Computed values

At the r²SCAN+rVV10 level, the band of the torsion of OH bonded to Si (mixed with the C-C stretch of CH3 bonded to C; one mode per cell) at the reacting site after the step O-HfCl3* + tBuOH → O-HfCl2(OtBu)* + HCl (earlier: HfCl4 binds at O-H and loses Cl as HCl) on α-cristobalite SiO2(101) with 4.9 single silanols per nm² (1.6 nm² cell) (remark: such values missed their lab check in r2SCAN+rVV10; the product may have lower forms) shows a vibrational frequency in the harmonic approximation of 810 cm-1.